Compound; Space group; Theory; Remark; Result
EuB3O6; C2/c; HSE; -; calculated least direct gap 2.84 eV
CsLiNd2S4; Cmcm; HSE; 4f levels left out; calculated least direct gap 2.71 eV
parakeldyshite (Na2ZrSi2O7); P-1; HSE; -; "calculated least direct gap 6.51 eV; calculated band gap with spin-orbit coupling 6.51 eV"
YbNb2O6; C2/m; HSE; -; calculated least direct gap 0.76 eV
Ba2WS5; I4mm; HSE; -; "calculated least direct gap 1.50 eV; calculated band gap with spin-orbit coupling 1.20 eV; calculated least direct gap with spin-orbit coupling 1.51 eV"
AlC4N2H4Br3; C2/c; HSE; -; "calculated least direct gap 3.63 eV; calculated band gap with spin-orbit coupling 3.56 eV"
MgAs2; P21/c; HSE; -; "calculated least direct gap 1.08 eV; calculated band gap with spin-orbit coupling 1.08 eV"
CsPuBr2Cl6; P-1; r2SCAN+rVV10; -; "calculated least direct gap 0.64 eV; calculated band gap with spin-orbit coupling 0.66 eV"
Ca2MgSe3; Immm; HSE; -; "calculated least direct gap 3.38 eV; calculated band gap with spin-orbit coupling 3.10 eV; calculated least direct gap with spin-orbit coupling 3.25 eV"
Rb3LaDy2Te6; C2/m; HSE; 4f levels left out; calculated least direct gap 2.60 eV
Cs2CaHg2Se4; C2/m; HSE; -; "calculated least direct gap 1.95 eV; calculated band gap with spin-orbit coupling 1.81 eV; calculated least direct gap with spin-orbit coupling 1.81 eV"
beta-NaSn; -; HSE; -; "calculated least direct gap 0.77 eV; calculated band gap with spin-orbit coupling 0.73 eV; calculated least direct gap with spin-orbit coupling 0.77 eV"
Bi2CuScSe5; Cmc21; HSE; -; "calculated least direct gap 1.23 eV; calculated band gap with spin-orbit coupling 0.87 eV; calculated least direct gap with spin-orbit coupling 0.87 eV"
TlAgSnF6; P312; HSE; -; "calculated least direct gap 4.76 eV; calculated band gap with spin-orbit coupling 4.51 eV; calculated least direct gap with spin-orbit coupling 4.59 eV"
KNaCrO4; P3m1; HSE; -; "calculated least direct gap 4.50 eV; calculated band gap with spin-orbit coupling 4.45 eV"
In(SH)Se; Cmc21; r2SCAN+rVV10; -; calculated least direct gap 1.82 eV